formula  functional  remark  formation energy referenced to gas-phase H2O and H2 [eV]
W(110) with adsorbed OH  optB88-vdW//rev-vdW-DF2  the same calculation in rev-vdW-DF2 missed its lab check  -1.34